DFT results

orthorhombic Ta<sub>3</sub>SiN [Cmcm, #63]
functional: DFT-r2SCAN
total magnetic moment per atom: 0.00 μ_B/atom

cubic Hg [Fm-3m, #225]
functional: r²SCAN+rVV10
total magnetic moment per atom: 0.00 μ_B/atom

La3CoGa2 [P4/mmm]
functional: DFT-r2SCAN
total magnetic moment per atom: 0.00 μ_B/atom

cubic Bi<sub>3</sub>Al<sub>5</sub>O<sub>12</sub> [Ia-3d, #230]
functional: DFT-r2SCAN
total magnetic moment per atom: 0.00 μ_B/atom

tetragonal Nb<sub>4</sub>C<sub>2</sub>N [I4/mmm, #139]
functional: DFT-r2SCAN
total magnetic moment per atom: 0.00 μ_B/atom

hexagonal CrRuP [P-62m, #189]
functional: DFT-PBEsol
total magnetic moment per atom: 0.00 μ_B/atom

orthorhombic Lu<sub>2</sub>Co<sub>2</sub>Ga [Immm, #71]
functional: DFT-PBEsol
total magnetic moment per atom: 0.00 μ_B/atom

monoclinic Lu<sub>8</sub>Hf<sub>3</sub>Se<sub>18</sub> [C2/m, #12]
functional: r²SCAN+D4
total magnetic moment per atom: 0.00 μ_B/atom

orthorhombic Cu<sub>2</sub>GeSeS<sub>2</sub> [Imm2, #44]
functional: DFT-HSE06
total magnetic moment per atom: 0.00 μ_B/atom

tetragonal TaSiSe [P4/nmm, #129]
functional: r²SCAN+rVV10
total magnetic moment per atom: 0.00 μ_B/atom

triclinic TiTaC [P-1, #2]
functional: DFT-r2SCAN
total magnetic moment per atom: 0.00 μ_B/atom

LiCaTeI [P-3m1]
functional: r²SCAN+rVV10
total magnetic moment per atom: 0.00 μ_B/atom

orthorhombic MoN [Pnma, #62]
functional: DFT-r2SCAN
total magnetic moment per atom: 0.00 μ_B/atom

cubic ScCu<sub>4</sub>Cd [F-43m, #216]
functional: DFT-r2SCAN
total magnetic moment per atom: 0.00 μ_B/atom

Ba8Bi4Rh3IrO20 [P1]
functional: r²SCAN+rVV10
total magnetic moment per atom: 0.00 μ_B/atom

trigonal Ni<sub>8</sub>Cu<sub>6</sub>Zn [P-3m1, #164]
functional: DFT-r2SCAN
remark: the magnetic order is undecided
total magnetic moment per atom: 0.00 μ_B/atom

GdHf6TaO16 [P1]
functional: HSEsol
remark: the magnetic order is undecided
total magnetic moment per atom: 0.29 μ_B/atom

triclinic Hg<sub>3</sub>Cd<sub>8</sub>MoAsTe<sub>8</sub>Se<sub>3</sub> [P1, #1]
functional: r²SCAN+rVV10
total magnetic moment per atom: 0.00 μ_B/atom

orthorhombic Ba<sub>2</sub>Ge [Pnma, #62]
functional: DFT-r2SCAN
total magnetic moment per atom: 0.00 μ_B/atom

orthorhombic CaAgAsO<sub>4</sub> [Cmcm, #63]
functional: DFT-HSE06
total magnetic moment per atom: 0.00 μ_B/atom

orthorhombic Ra<sub>2</sub>CdO<sub>3</sub> [Imm2, #44]
functional: r²SCAN+rVV10
total magnetic moment per atom: 0.00 μ_B/atom

TlGa26SbAs26 [F-43m]
functional: DFT-PBEsol
total magnetic moment per atom: 0.00 μ_B/atom

orthorhombic BaPdS<sub>2</sub> [Cmcm, #63]
functional: DFT-r2SCAN
total magnetic moment per atom: 0.00 μ_B/atom

cubic Sc<sub>7</sub>O<sub>6</sub>N<sub>2</sub> [Fm-3m, #225]
functional: DFT-r2SCAN
total magnetic moment per atom: 0.00 μ_B/atom